Calculated properties

Calculations on ScCo4Ru (space group F-43m) with DFT (r2SCAN) yield a volume dependence of the magnetic moment, ∂ln m/∂ln V of 0.71 and a bulk modulus of elasticity of 187 GPa.
With DFT (r2SCAN), we obtain for Mg2CoRuSb2 (magnesium cobalt ruthenium antimonide) (space group #72) a volume dependence of the magnetic moment, ∂ln m/∂ln V of 2.34 and a bulk modulus of elasticity of 88.8 GPa.
With DFT (r2SCAN), we obtain for ScHfZr4Ge4 (scandium hafnium zirconium germanide) (space group #83) a volume dependence of the magnetic moment, ∂ln m/∂ln V of -2.56 and a bulk modulus of elasticity of 126 GPa.
Calculations on Ti2FeRh intermetallic (space group #225) with DFT (r2SCAN) yield a volume dependence of the magnetic moment, ∂ln m/∂ln V of 2.90 and a bulk modulus of elasticity of 169 GPa.
With DFT (r2SCAN), we obtain for NiPd3 intermetallic (space group #25) a volume dependence of the magnetic moment, ∂ln m/∂ln V of 0.22 and a bulk modulus of elasticity of 175 GPa.
With DFT (r2SCAN), we obtain for SrCrN2 (strontium chromium nitride) (space group #64) a volume dependence of the magnetic moment, ∂ln m/∂ln V of 0.94 and a bulk modulus of elasticity of 92.2 GPa.
With DFT (r2SCAN), we obtain for FeNiSi2 (space group Cm) a volume dependence of the magnetic moment, ∂ln m/∂ln V of 4.64 and a bulk modulus of elasticity of 202 GPa.
With DFT (r2SCAN), we obtain for V2Mo2Cr intermetallic (space group #63) a volume dependence of the magnetic moment, ∂ln m/∂ln V of 7.04 and a bulk modulus of elasticity of 187 GPa.
With DFT (r2SCAN), we obtain for MnPtCuGa (space group F-43m) a volume dependence of the magnetic moment, ∂ln m/∂ln V of 0.42 and a bulk modulus of elasticity of 156 GPa.
Calculations on ScCoPtGa intermetallic (space group #216) with DFT (r2SCAN) yield a volume dependence of the magnetic moment, ∂ln m/∂ln V of 0.83 and a bulk modulus of elasticity of 150 GPa.
With DFT (r2SCAN), we obtain for Mn3IrGe (space group P213) a volume dependence of the magnetic moment, ∂ln m/∂ln V of 0.62 and a bulk modulus of elasticity of 136 GPa.
Calculations on LaTi2Ga4 (space group I4/mmm) with DFT (r2SCAN) yield a volume dependence of the magnetic moment, ∂ln m/∂ln V of 0.76 and a bulk modulus of elasticity of 90.5 GPa.